Calculations on SmCuSb₂ (space group P4/nmm) with r2SCAN meta-GGA yield a Fermi-level DOS projected onto Sm 5d orbitals (per eV per Sm atom) of 0.25, a Fermi-level DOS projected onto Cu 3d orbitals (per eV per Cu atom) of 0.10, a Fermi-level DOS projected onto Sb 5s orbitals (per eV per Sb atom) of 0.027 and a Fermi-level DOS projected onto Sb 5p orbitals (per eV per Sb atom) of 0.35.
Calculations on SrCaMgSbAs (space group Cmc2₁) with r2SCAN+SOC yield a spin-orbit-induced spin splitting in the valence band of 18 meV, a k-linear spin-splitting coefficient of the valence band of 0.46 eV Å, a conduction-band spin splitting Δc of 0.00 meV and a SOC-induced spin-splitting parameter α (conduction band) of 0.05 eV Å.
Calculations on Gd₂H₂ICl₃ (space group P3m1) with r2SCAN+rVV10 yield an average atomic basin volume of gadolinium from Bader analysis of 15.7 Å^3, an average atomic basin volume of hydrogen from Bader analysis of 7.4 Å^3, an average atomic basin volume of iodine from Bader analysis of 39.1 Å^3 and an average atomic basin volume of chlorine from Bader analysis of 29.4 Å^3.
With r2SCAN+rVV10, we obtain for MnSbSe₂Cl (space group C2/m) a distance between the nearest manganese and chlorine atoms of 2.56 Å, a distance between the nearest manganese and selenium atoms of 2.61 Å and a distance between the nearest antimony and selenium atoms of 2.62 Å.
With r2SCAN shifted to the HSE06 gap+SOC, we obtain for TlCaYCl₆ (space group P3̄1c) an optical absorption edge at 1 μm⁻¹ (direct transitions only) of 5.19 eV, a calculated absorption edge offset above Eg of 0.09 eV, an optical absorption edge at 10 μm⁻¹ (direct transitions only) of 5.45 eV, an α_direct at λ = 589 nm of 0.00 per μm and a theoretical maximum power conversion efficiency of a 0.5 μm thick solar cell from direct absorption of 0.0 %.
With r2SCAN meta-GGA, we obtain for ordered BaAu₂Ga₁.₅Al₀.₅ (space group P4̄m2) a N(EF) of 0.52 per eV per atom.
With r2SCAN meta-GGA, we obtain for Ce₂YRu₂ (space group C2/c) a bare intraband plasma frequency ħω_p of 2.07 eV, a minimum Drude plasma frequency over polarization directions of 1.85 eV, an energy of the lowest plasmon mode of 13.05 eV, a solar absorptance of an opaque sample of 45 %, a visible light transmission (VLT) through a 10 nm film of 19 % and a spectral extent of optical hyperbolicity of 0.00 eV.
Calculations on Rb₃Nd₂TmTe₆ (space group C2/m) with r2SCAN+rVV10 yield an energy separation between the two highest valence bands of 0.00 eV.
With r2SCAN meta-GGA, we obtain for Y2Co3Si5 (space group Ibam) a N(EF) of 0.46 per eV per atom.
With r2SCAN meta-GGA, we obtain for NaCe2Ag3S6 (space group C2/m) a mean energy of the filled sulfur 3p states measured from the valence band edge of -2.38 eV.
With r2SCAN meta-GGA, we obtain for Fe₂CuAl (space group F4̄3m) a Bader partial charge averaged over Fe sites of -0.33 e, a Bader partial charge averaged over Cu sites of -0.91 e and a Bader partial charge averaged over Al sites of 1.57 e.
Calculations on Mg14ZnVO16 (space group Pmmm) with r2SCAN+U yield a dE_g/dP of 36.6 meV/GPa, a calculated hydrostatic deformation potential of the gap (dE_g/dlnV) of -6.20 eV, a slope of ln(magnetic moment) vs. ln(volume) of 0.08 and a bulk modulus (K) of 170 GPa.